Simulation summary

compound, symmetry, theory, result
Ti4Fe5Ga, P4/mmm, PBEsol, electronic density of states near the Fermi level (within about 0.2 eV) 0.415 states/eV per atom; isotropic shear modulus μ (Hill approximation) 107.3 GPa; Hill-averaged Young's modulus 275.1 GPa; elastic stiffness c11 401.1 GPa; elastic stiffness c12 116.8 GPa; elastic stiffness c13 113.7 GPa
Y6Ag4AlGa intermetallic, I4/mmm, HSE06, electronic density of states near the Fermi level (within about 0.4 eV) 0.495 states/eV per atom